Calculated properties

Mg₄O₄₈P₁₅SiV₄ in P1 by r²SCAN+U (remark: the magnetic order is undecided) => net magnetic moment μ 0.15 Bohr magnetons per atom
Cs₈N₁₆Ta₅V₃ in P4̄3m by r2SCAN => elastic shear modulus 41 GPa, modulus of elasticity in tension 108 GPa
Mn₃Mo₂N₆Ni in R3̄m by r2SCAN => volume per atom 9.5 Å³/atom
cadmium diphosphide in Pna2₁ by r²SCANh => net magnetic moment μ 0.00 Bohr magnetons per atom
BCCl₃O₂ in P6₃/mmc by r²SCAN+rVV10 => net magnetic moment μ 0.00 Bohr magnetons per atom
Hf2SbN in P63/mmc by r2SCAN => K0 163 GPa
SnSrTe₂ in P4/mmm by r2SCAN => volume per atom 35.2 Å³/atom
CdHg₂S₂Se in Imm2 by HSE06 => calculated smallest direct gap 0.69 eV, calculated Eg^SOC 0.65 eV, theoretical density 6.75 g/cm³, E_hull (compound itself excluded from the hull) 20 meV/atom
Ba₁₆HgO₄₈Sr₇U₈ in I4/mmm by HSE06 => calculated VBM–CBM gap 3.60 eV
C₁₁O₂₀S₂ in P1̄ by r²SCAN+rVV10 => volume per atom 15.0 Å³/atom
AgBiCaSiY₄ in Fmmm by PBEsol => net magnetic moment μ 0.00 Bohr magnetons per atom
LuO₃Rh in R3̄ by r2SCAN => elastic shear modulus 63 GPa, modulus of elasticity in tension 171 GPa